Computed values

Task: estimate the r2SCAN+rVV10 result for one niobium atom on an unsupported 1T-phase HfS2 monolayer with one sulfur vacancy on the upper side (at the transition state for passing through).
Answer: structural deformation energy of the sheet 4.41 eV